{"compound": "uncovered (110) face of molybdenum", "system": "C atom (in C4H10AlO; bonded to H, O and 2 C) of reacted AlMe2(OiPr) (split into C4H10AlO (on Mo) and CH3 (on Mo)), coverage = 0.89/nm2", "method": "PBEsol ΔSCF on r2SCAN+rVV10 geometries", "remark": "not checked against measurements; other products may be lower", "core-level C 1s binding-energy shift (relative to C bonded to H, O and 2 C in gaseous AlMe2(OiPr), after adding the adsorbate-free surface's work function) [eV]": -0.51}
{"compound": "InGaZnO4 (amorphous)", "system": "O atom (bonded to 2 In and 2 Ga; to 2 In and 1 Ga without the defect; 3.98 Å from the defect) at interstitial H (charge -1; as a hydroxyl; nearest metals Ga at 2.4 Å, Zn at 2.6 Å, In at 2.8 Å, Ga at 3.1 Å and Zn at 3.3 Å)", "method": "r²SCAN", "remark": "such values missed their lab check; a learned potential made the glass; metals trap two of the electrons, and in HSE06 such forms are almost never as stable as charge +1; includes a lasting rearrangement of the glass", "C_Q(¹⁷O) [MHz]": 3.10, "EFG tensor asymmetry": 0.28}
{"compound": "indium zinc oxide (amorphous, 2 In per 1 Zn)", "system": "In atom (bonded to 6 O at 2.12 to 2.24 Å), melt-quench model no. 1, without defects", "method": "r²SCAN", "remark": "such values missed their lab check, which had only other elements; a learned potential made the glass", "¹¹⁵In quadrupole coupling C_Q (eQV_zz/h) [MHz]": -111, "EFG tensor asymmetry": 0.71}
{"compound": "the gas-phase dissociative electron attachment e⁻ + BH2(OSiMe3) → BH2⁻ + OSiMe3", "method": "PBE0-D3(BJ)//ωB97X-D3(BJ)", "remark": "not checked against measurements; a ground state's spin is unsure", "thermochemical threshold at 0 K [eV]": 5.96}
{"compound": "amorphous Si3N4 surface with 4.3 NH2 nm⁻² and 4.3 NH nm⁻²", "system": "reaction [C5H7O2]* + Hf(MeCp)2Me(OMe) → Me* + [C5H7O2]Hf(MeCp)2(OMe) (Hf(MeCp)2Me(OMe) = methoxo(methyl)bis(methylcyclopentadienyl)hafnium) at a full inhibitor layer of acetylacetone (enol) (bound by Hacac + NH2* → C5H7O2* + NH3; 3.4 per nm²), less one molecule per cell,, 1.16 nm² periodic slab, gas held at 10 Pa", "method": "transition-state theory on HSE06-D3(BJ)//r2SCAN+rVV10", "remark": "not checked against measurements; a higher saddle may lie on the way; an unconfirmed saddle; its edge-sharing tetrahedra may be unusually reactive; one patch of a glass that a learned potential made; the slab has a lower form; with estimated vibrations", "log₁₀ of the net reaction rate per surface site (s⁻¹) at 150 °C, side reactions ignored": -38.0, "log₁₀ of the net reaction rate per surface site (s⁻¹) at 250 °C, side reactions ignored": -31.8, "log₁₀ of the net reaction rate per surface site (s⁻¹) at 350 °C, side reactions ignored": -27.5}
{"compound": "indium zinc oxide (amorphous, 1 In per 3 Zn)", "system": "O atom (neighbours Zn at 2.00 Å (which has 5 O), Zn at 2.03 Å (4 O), Zn at 2.03 Å (5 O), In at 2.11 Å (5 O); 2.57 Å from the defect) at interstitial H (charge 0; as H on metal; nearest metals Zn at 1.7 Å, Zn at 2.1 Å, Zn at 2.5 Å, Zn at 2.8 Å and Zn at 3.1 Å)", "method": "LAK on r2SCAN geometries", "remark": "a learned potential made the glass; the structure isn't a minimum in HSE06; this form is never the stable one in HSE06", "A_iso(¹⁷O) [MHz]": -31.4, "smallest-magnitude principal value of the ¹⁷O hyperfine tensor [MHz]": -14.3, "intermediate-magnitude principal component of the oxygen-17 hyperfine interaction [MHz]": -14.4, "principal ¹⁷O hyperfine coupling constant of largest magnitude [MHz]": -65.4}
{"compound": "uncovered (111) face of copper", "system": "C atom (bonded to 3 H and Al; one of 2 alike) of intact adsorbed AlMe2F, coverage = 1.14/nm2", "method": "RPBE ΔSCF on r2SCAN+rVV10 geometries", "remark": "not checked against measurements", "core-level C 1s binding-energy shift (relative to C bonded to 3 H and Al in gaseous AlMe2F, after adding the adsorbate-free surface's work function) [eV]": -2.43}
{"compound": "dissociation of adsorbed SiHF2 into SiHF* and F* on Si-terminated t-WSi2(112) (tetragonal)", "method": "harmonic transition-state theory on RPBE//rev-vdW-DF2", "remark": "the surface itself rearranges; no saddle, as the path falls straight to the products", "log10 k_f(200 °C) in s⁻¹": 5.8, "log10 k_f(300 °C) in s⁻¹": 6.8, "log10 k_f(400 °C) in s⁻¹": 7.6, "log10 k_b (s⁻¹ per site, unit coverages) at 300 °C": 6.4}
{"compound": "Al incorporated at one Si lattice site in the surface plane of NiSi(111) with mixed Ni–Si termination", "system": "indices refer to a cell with b < a < c", "method": "rev-vdW-DF2", "remark": "this method missed its lab check on pure metals", "Al_Si defect formation energy with chemical potentials from solid Al and solid Si [eV]": -0.16, "segregation energy E_seg with respect to the same type of site at a depth of 4.9 Å (negative if this site is favoured) [eV]": -0.06}
{"compound": "hexagonal Ca5Pb3", "space_group": "P63/mcm", "system": "structure optimized with r2SCAN", "method": "HSE06", "Sharvin conductance per unit area through the (0001) plane [×10¹⁵ S/m²]": 0.344, "Sharvin conductance per unit area through the (10-10) plane [×10¹⁵ S/m²]": 0.132, "Sharvin conductance per unit area through the (11-20) plane [×10¹⁵ S/m²]": 0.130, "Sharvin conductance per unit area through the (10-11) plane [×10¹⁵ S/m²]": 0.283}
{"compound": "S monovacancy in a freestanding 1T-phase HfS2 monolayer", "method": "rev-vdW-DF2", "remark": "depends on the cell's size; not checked against measurements", "neutral-defect formation energy with μ_S from α-S [eV]": 3.30, "defect formation energy in the neutral charge state, Hf-rich limit [eV]": 0.94, "defect formation energy in the neutral charge state, S-rich limit [eV]": 3.30}
{"compound": "Cl⁻ production by DEA to gas-phase LaCl2(NCO) with LaCl(NCO) as the neutral fragment", "method": "CCSD(T)//ωB97X-D3(BJ)", "remark": "not checked against measurements", "thermochemical threshold at 0 K [eV]": 1.77}